Simulation summary

Q: What does PBE give for TiLi₂O₃ [C2/c] (-2.4% (001) biaxial strain, out-of-plane dimension fixed)?
A: The effective mass of electrons is 0.97 m_0.

Q: What does r2SCAN give for Th₂N₂Te [I4/mmm]?
A: The effective mass of electrons is 0.57 m_0.

Task: estimate the PBE+D3(BJ) result for Zn₂CdS₂Se [P3m1] (-2.4% (0001) biaxial strain).
Answer: effective mass of electrons 0.13 m_0

Task: estimate the r2SCAN result for ordered AlAs₀.₈₇₅Sb₀.₁₂₅ [Pm] (uniaxial [010] strain of +2.4%, laterally clamped).
Answer: effective mass of electrons 0.31 m_0